Simulation summary

[r2SCAN with half a core hole] Ga2O3 in the amorphous state, O atom (of a hydroxyl; neighbours Ga at 1.88 Å (which has 4 O), Ga at 1.96 Å (5 O); H at 0.982 Å; 0.98 Å from the defect) at interstitial H (charge +1; as a hydroxyl; nearest metals Ga at 2.5 Å, Ga at 2.5 Å, Ga at 2.7 Å, Ga at 2.9 Å and Ga at 3.1 Å) (remark: such values missed their lab check; a learned potential made the glass): O K-edge onset energy relative to that of the same atom in the defect-free cell = 1.77 eV, O K-edge absorption centroid shift relative to the same atom without the defect = 1.25 eV
[harmonic transition-state theory on optB88-vdW//rev-vdW-DF2] surface reaction HCOOH* → COOH* + H* on the (211) face of rhodium at an initial methylcyclopentadienyl (MeCp) coverage of 1.7 nm⁻², A = 1.78 nm² (remark: the same calculation in rev-vdW-DF2 missed its lab check on clean surfaces' barriers; the layer has a lower arrangement that the search missed; any barrier to entering the layer is left out; no saddle, as the path falls straight to the products): log10 of the reactive sticking probability at 300 °C, assuming no blocking by the layer = 0.0
[r2SCAN+rVV10] tetragonal (P42/nmc) Hf0.5Zr0.5O2:Sr with Sr at a cation-site fraction of 3.12% and compensating V_O at an O-site fraction of 1.56%, Zr16Hf15SrO63 SQS supercell, one configuration, matched to the polar phase's (001) plane at -3% biaxial strain, own lowest-energy orientation (remark: this method missed its lab check): relative energy with respect to the ferroelectric Pca2_1 film = 13.0 meV per formula unit
[ωB97M-V/C-PCM//B3LYP-D4 with no outer waters] substitution of C6H6O for H2O in aqueous [Zr(OH)2(H2O)6]²⁺ to form [Zr(C6H5O)(OH)(H2O)6]²⁺, ligand, in any protonation state: phenolate (remark: not checked against measurements, and ωB97M-V/SMD's mean absolute error on binding constants is 9.3 log units): log K at 25 °C = 1.6